{"compound": "nickel(II) selenide", "system": "slab model of the (110) surface, around 9 angstroms thick, outermost selenium swapped out for sulfur", "method": "DFT-r2SCAN", "density of states N(E) averaged over approximately E_F ± 0.2 eV [states/eV per atom]": 0.893}
{"compound": "tetragonal FeNb4P", "space_group": "P4/mcc", "system": "Mo_Nb defect, 1/16 substitution", "method": "DFT-HSE06", "substitution energy [eV]": 0.4}
{"compound": "orthorhombic CoMoGe(0 0 1) surface", "space_group": "Pnma", "system": "thickness t = 3.5 Å", "method": "DFT-r2SCAN", "mean nearest-neighbour (NN) spacing [angstrom]": 2.352, "distance between the top and bottom atomic planes of the slab [angstrom]": 2.582, "minimum interatomic distance [angstrom]": 2.311}
{"compound": "Ga4In2Te5Se", "system": "two-dimensional crystal", "method": "DFT-PBEsol", "remark": "doubtful", "electron affinity [eV]": 3.6}
{"compound": "rhombohedral Al4Co2Ir(0001) surface", "space_group": "R-3m", "system": "thickness t = 12.9 Å", "method": "DFT-PBEsol", "workfunction [eV]": 4.5}
{"compound": "LaAu10Ag2", "space_group": "P-1", "system": "neutral Ag vacancy (site 2 of 2), 26-atom cell, from the pure elements", "method": "WC", "remark": "doubtful: it includes the strain energy of another functional's geometry", "formation energy E_f [eV]": 1.2}
{"compound": "LaRh2SbAs", "space_group": "P4/nmm", "system": "(100) surface, 4.4 Å film", "method": "DFT-r2SCAN", "workfunction [eV]": 3.9}
{"compound": "cubic Ni4PdPt", "space_group": "F-43m", "system": "neutral H_i defect, 24 atoms per supercell", "method": "DFT-r2SCAN", "density of states N(E) averaged over approximately E_F ± 0.4 eV [states/eV per atom]": 1.269, "near-E_F spin polarization [%]": -71.39, "net μ_spin per cell [μB]": 12.35, "maximum spin magnetic moment on a single atom [μB]": 0.774}
{"compound": "hexagonal Zn4AuHf", "space_group": "P6/mmm", "system": "neutral V_Au defect, 36 atoms per supercell, pure elements as reference", "method": "DFT-r2SCAN", "formation energy E_f [eV]": 1.8}
{"compound": "SrZnGa", "space_group": "P63/mmc", "system": "Ni substituting for Zn, 1 in 8", "method": "DFT-PBEsol", "substitution energy [eV]": 0.3}
{"compound": "monoclinic InPd4Pt2(0 0 1) surface", "space_group": "C2/m", "system": "thickness t = 12.5 Å", "method": "PET-MAD-S 1.6 (machine-learned potential)", "surface energy γ [J/m^2]": 2.1}
{"compound": "orthorhombic GaCuAu4(0 1 0) surface", "space_group": "Cmmm", "system": "thickness t = 10.9 Å", "method": "DFT-r2SCAN", "density of states N(E) averaged over approximately E_F ± 0.2 eV [states/eV per atom]": 0.310}
{"compound": "tetragonal Zn4TiZr5", "space_group": "P4/mmm", "method": "r2SCAN+rVV10", "density of states N(E) averaged over approximately E_F ± 0.2 eV [states/eV per atom]": 0.672}
{"compound": "rhombohedral AlCu4CoRu2", "space_group": "R3m", "method": "PBEsol+DMFT", "maximum long-time d-shell magnetic moment in the paramagnetic phase [μB]": 1.460, "instantaneous d-shell moment (maximum over sites) [μB]": 1.825}
{"compound": "orthorhombic PdZr2Si2", "space_group": "Immm", "system": "neutral V_Si defect, 35 atoms per supercell, pure elements as reference", "method": "PET-MAD-S 1.6 (machine-learned potential)", "formation energy E_f [eV]": 2.9}
{"compound": "tetragonal InK2CsBr4", "space_group": "I4/mmm", "method": "DFT-HSE06", "volume per atom [Å3/atom]": 41}
{"compound": "LuBiO4", "space_group": "C2/c", "system": "(010) surface, 10.9 Å film", "method": "SevenNet-l3i5 (machine-learned potential)", "surface energy γ [J/m^2]": 1.2}
{"compound": "orthorhombic HfCuTlS3(1 1 0) surface", "space_group": "Cmcm", "system": "thickness t = 10.6 Å", "method": "sX-LDA", "computed minimum direct band gap [eV]": 1.716}
{"compound": "monoclinic Cu8AgPt3(0 0 1) surface", "space_group": "C2/m", "system": "thickness t = 6.4 Å", "method": "DFT-PBEsol", "remark": "doubtful: the cells may differ in a second way, such as a distortion that only some of them made, so their differences needn't come from the stated change", "surface energy γ [J/m^2]": 1.8}
{"compound": "rhombohedral BeK2Rb2As2(11-20) surface", "space_group": "R-3m", "system": "thickness t = 5.7 Å", "method": "DFT-HSE06", "computed bandgap energy [eV]": 0.9}
{"compound": "Pb6STe5", "space_group": "P-3m1", "system": "(10-10) surface, 7.8 Å film", "method": "vdW-DF-cx", "IP [eV]": 4.8}
{"compound": "trigonal Al3BN2P2", "space_group": "P3m1", "system": "neutral O_i defect, 32 atoms per supercell, pure elements as reference", "method": "r2SCAN+rVV10", "formation energy E_f [eV]": -2.3}
{"compound": "tetragonal PtCo4Ir3", "space_group": "P4mm", "method": "DFT-PBEsol", "volume per atom [Å3/atom]": 12}
{"compound": "trigonal Zn2Cd2SeTe3", "space_group": "P3m1", "system": "Sb_Te defect (site 2 of 3), 1/12 substitution", "method": "DFT-PBEsol", "substitution energy [eV]": 1.3}
{"compound": "alpha-lead(IV) oxide", "system": "Li_Pb defect, 1/8 substitution", "method": "DFT-r2SCAN", "unit cell dimension a [angstrom]": 4.834, "cell length b [angstrom]": 6.077, "lattice constant c [angstrom]": 5.537, "doped-site bond distance d_avg, averaged over the 6 nearest neighbours [angstrom]": 2.058, "relative change in volume per atom [%]": -1.092}
{"compound": "sodalite-type C4A3", "system": "Rh_Al defect, 1/12 substitution", "method": "WC", "remark": "doubtful: it includes the strain energy of another functional's geometry", "substitution energy [eV]": 7.9}
{"compound": "triclinic SnGeSe4", "space_group": "P1", "method": "PET-OMat-S+D3(BJ) (machine-learned potential)", "K_0 [GPa]": 16}
{"compound": "rhombohedral indium gallium zinc oxide", "space_group": "R3m", "method": "DD-r2SCANH", "computed maximum gap around the Fermi energy [eV]": 3.728, "computed HOMO-LUMO gap [eV]": 3.728, "observed": "InGaZnO4 (R-3m): band gap 3.5 eV (single crystal)"}
{"compound": "orthorhombic BiAgPd3Ni3", "space_group": "Amm2", "method": "DFT-PBEsol", "K_0 [GPa]": 167}
{"compound": "hexagonal Ga2Au2HfBa(11-20) surface", "space_group": "P-6m2", "system": "thickness t = 4.4 Å", "method": "WC", "workfunction [eV]": 3.3}
{"compound": "hexagonal MnHf2O3", "space_group": "P-62c", "method": "r2SCAN+rVV10", "formation energy [eV/atom]": -2.5}
{"compound": "Lu4Hf3O12", "space_group": "P-1", "system": "S substituting for O (site 6 of 6), 1 in 24", "method": "DFT-HSE06", "computed maximum gap around the Fermi energy [eV]": 5.054, "computed HOMO-LUMO gap [eV]": 5.054}